Simulation summary

With HSE06, on the structure from r2SCANh, of the electrons alone, at long wavelengths, we obtain for Al2 O5 Sn1 (space group Cmcm) a refractive index in HSE06 of 1.774 and a birefringence in HSE06 of 0.086. With r²SCAN, we obtain for O3 Sr1 Tc1 (space group Pnma) a bulk modulus of 187 GPa. Calculations on ordered Sr0.75Ca0.25HfO3 (space group Pm) with r²SCAN yield a calculated band gap of 4.82 eV. Calculations on the (20-3) face of Dy3 S7 Sc2 (space group C2/m) with r²SCAN yield a work function of 4.04 eV.